Calculated properties

VGeBi in I4mm | N12 | elastic constant C13: 50.31 GPa | elastic constant C33: 108.4 GPa | elastic constant C44: 43.36 GPa | Poisson's ratio (Hill average): 0.265 | longitudinal speed of sound in a polycrystal: 3.986 km/s | transverse speed of sound in a polycrystal: 2.252 km/s
MgCdSnS3 in P3m1 | PBEsol | elastic constant C13: 54.92 GPa | elastic constant C33: 114.5 GPa | elastic constant C44: 37.48 GPa | Poisson's ratio (Hill average): 0.303 | longitudinal speed of sound in a polycrystal: 4.977 km/s | transverse speed of sound in a polycrystal: 2.643 km/s
BaZnOPo in P63mc | PBEsol | elastic constant C13: 22.35 GPa | elastic constant C33: 61.18 GPa | elastic constant C44: 19.43 GPa | Poisson's ratio (Hill average): 0.292 | longitudinal speed of sound in a polycrystal: 3.254 km/s | transverse speed of sound in a polycrystal: 1.762 km/s
Al3AsSb2 in P3m1 | PBEsol | elastic constant C13: 31.88 GPa | elastic constant C33: 114.0 GPa | elastic constant C44: 27.58 GPa | Poisson's ratio (Hill average): 0.272 | Vickers hardness (empirical estimate): 4.720 GPa | longitudinal speed of sound in a polycrystal: 4.953 km/s
BaSrCa2O2Te2 in P3m1 | PBEsol | elastic constant C13: 33.46 GPa | elastic constant C33: 67.56 GPa | elastic constant C44: 23.49 GPa | Poisson's ratio (Hill average): 0.329 | longitudinal speed of sound in a polycrystal: 3.828 km/s | transverse speed of sound in a polycrystal: 1.931 km/s
Sr4SSe3 in P4/mmm | PBEsol | elastic constant C13: 15.56 GPa | elastic constant C33: 110.4 GPa | elastic constant C44: 22.44 GPa | Poisson's ratio (Hill average): 0.234 | longitudinal speed of sound in a polycrystal: 4.443 km/s | transverse speed of sound in a polycrystal: 2.617 km/s
caesium tetrachlorozincate in I4/mmm | PBEsol | elastic constant C13: 12.42 GPa | elastic constant C33: 35.92 GPa | elastic constant C44: 4.27 GPa | Poisson's ratio (Hill average): 0.314 | longitudinal speed of sound in a polycrystal: 2.828 km/s | transverse speed of sound in a polycrystal: 1.473 km/s
Ge3Si11 in R3m | PBEsol | elastic constant C13: 40.24 GPa | elastic constant C33: 184.0 GPa | elastic constant C44: 53.94 GPa | Poisson's ratio (Hill average): 0.225 | Vickers hardness (empirical estimate): 9.017 GPa | longitudinal speed of sound in a polycrystal: 7.435 km/s
Mg2Zn3S2Te3 in R3m | PBEsol | elastic constant C13: 31.41 GPa | elastic constant C33: 93.06 GPa | elastic constant C44: 15.14 GPa | Poisson's ratio (Hill average): 0.329 | longitudinal speed of sound in a polycrystal: 4.154 km/s | transverse speed of sound in a polycrystal: 2.099 km/s
VIr2Rh in P4/mmm | HSE06 | elastic constant C13: 232.7 GPa | elastic constant C33: 566.6 GPa | elastic constant C44: 283.5 GPa | Poisson's ratio (Hill average): 0.223 | longitudinal speed of sound in a polycrystal: 6.292 km/s | transverse speed of sound in a polycrystal: 3.756 km/s
BaCa8As6 in R-3 | PBEsol | elastic constant C13: 30.32 GPa | elastic constant C33: 36.55 GPa | elastic constant C44: 31.43 GPa | Poisson's ratio (Hill average): 0.284 | longitudinal speed of sound in a polycrystal: 4.293 km/s | transverse speed of sound in a polycrystal: 2.358 km/s
AcZn2VN4 in I-42m | PBEsol | elastic constant C13: 113.1 GPa | elastic constant C33: 149.1 GPa | elastic constant C44: 54.04 GPa | Poisson's ratio (Hill average): 0.341 | longitudinal speed of sound in a polycrystal: 5.360 km/s | transverse speed of sound in a polycrystal: 2.631 km/s
LaAuGa2 in R-3m | HSE06 | elastic constant C13: 47.45 GPa | elastic constant C33: 96.89 GPa | elastic constant C44: 48.00 GPa | Poisson's ratio (Hill average): 0.281 | longitudinal speed of sound in a polycrystal: 3.876 km/s | transverse speed of sound in a polycrystal: 2.139 km/s
Ta2RuNi in P4/mmm | HSE06 | elastic constant C13: 208.8 GPa | elastic constant C33: 361.7 GPa | elastic constant C44: 104.9 GPa | Poisson's ratio (Hill average): 0.377 | longitudinal speed of sound in a polycrystal: 4.796 km/s | transverse speed of sound in a polycrystal: 2.133 km/s
BaInBi in P3m1 | PBEsol | elastic constant C13: 24.14 GPa | elastic constant C33: 32.03 GPa | elastic constant C44: 24.46 GPa | Poisson's ratio (Hill average): 0.300 | longitudinal speed of sound in a polycrystal: 2.667 km/s | transverse speed of sound in a polycrystal: 1.425 km/s
CdAgPO4 in I-4 | PBEsol | elastic constant C13: 64.23 GPa | elastic constant C33: 58.65 GPa | elastic constant C44: 13.16 GPa | Poisson's ratio (Hill average): 0.431 | longitudinal speed of sound in a polycrystal: 4.018 km/s | transverse speed of sound in a polycrystal: 1.401 km/s
Mg2RuPtCu4 in I4/mmm | PBEsol | elastic constant C13: 134.1 GPa | elastic constant C33: 187.8 GPa | elastic constant C44: 100.5 GPa | largest spin moment on one atom: 0.226 μB | Poisson's ratio (Hill average): 0.328 | longitudinal speed of sound in a polycrystal: 4.898 km/s
Mg4ZnSe5 in R3m | PBEsol | elastic constant C13: 33.86 GPa | elastic constant C33: 85.10 GPa | elastic constant C44: 13.61 GPa | Poisson's ratio (Hill average): 0.351 | longitudinal speed of sound in a polycrystal: 4.450 km/s | transverse speed of sound in a polycrystal: 2.131 km/s
In3GaS4 in R3m | HSE06+D3(BJ) | elastic constant C13: 15.78 GPa | elastic constant C33: 45.76 GPa | elastic constant C44: 13.76 GPa | Poisson's ratio (Hill average): 0.258
BaCdTe2 in I-4m2 | r2SCAN | elastic constant C13: 23.83 GPa | elastic constant C33: 68.75 GPa | elastic constant C44: 11.59 GPa | Poisson's ratio (Hill average): 0.315 | longitudinal speed of sound in a polycrystal: 3.142 km/s | transverse speed of sound in a polycrystal: 1.633 km/s
Ca3EuSn8 in P-3m1 | PBEsol | elastic constant C13: 27.89 GPa | elastic constant C33: 41.78 GPa | elastic constant C44: 27.58 GPa | highest zone-centre vibration of the computed cell: 174.5 cm⁻¹ | largest spin moment on one atom: 6.890 μB | energy of mixing from CaSn2 and EuSn2 in the P-3m1 structure: 2.279 meV/atom
BiAlO2S in P4mm | PBEsol | elastic constant C13: 71.03 GPa | elastic constant C33: 135.7 GPa | elastic constant C44: 38.43 GPa | Poisson's ratio (Hill average): 0.297 | longitudinal speed of sound in a polycrystal: 5.367 km/s | transverse speed of sound in a polycrystal: 2.884 km/s
BaSrCa2P2O in I4mm | PBEsol | elastic constant C13: 27.20 GPa | elastic constant C33: 96.58 GPa | elastic constant C44: 29.61 GPa | Poisson's ratio (Hill average): 0.225 | longitudinal speed of sound in a polycrystal: 5.319 km/s | transverse speed of sound in a polycrystal: 3.167 km/s
CsKNa2Se2 in P4mm | PBEsol | elastic constant C13: 16.77 GPa | elastic constant C33: 30.51 GPa | elastic constant C44: 7.54 GPa | Poisson's ratio (Hill average): 0.302 | longitudinal speed of sound in a polycrystal: 3.162 km/s | transverse speed of sound in a polycrystal: 1.684 km/s